DFT results

With r²SCAN with HSE06 band edges, we obtain for a vacant Si site in olivine-type Ca2S4Si (remark: further charges may be stable) a (0/+2) charge transition level above the VBM of 1.55 eV, a (0/+2) charge transition level below the CBM of 2.70 eV, a (-2/0) charge transition level above the VBM of 2.59 eV, a (-2/0) charge transition level below the CBM of 1.66 eV, a (-3/-2) charge transition level above the VBM of 2.94 eV and a (-3/-2) charge transition level below the CBM of 1.31 eV.